* NbSi (#65): WC calculated electronic band gap 0.00 eV
* MgMnF4 (#65): LAK calculated electronic band gap 3.10 eV
* K6MnSe4 (#186), spins ferromagnetic: LDA calculated electronic band gap 0.95 eV
* ZnTeO4 (#62): HSE03 calculated electronic band gap 2.48 eV
* PtSeTe, 2D sheet, -0.5% biaxial strain in its plane: LDA calculated electronic band gap 0.00 eV
* Cu2InScO4 (#164), +1.5% biaxial strain in the (11-20) plane, other dimensions held: PBE calculated electronic band gap 0.49 eV
* Cs2AgYCl6 (Fm-3m), +1% biaxial strain in the (001) plane: HSE06@PBE calculated electronic band gap 5.37 eV
* Na4Mg2SeS3 (#42), +3% uniaxial strain along [010]: PBE0@PBE calculated electronic band gap 4.23 eV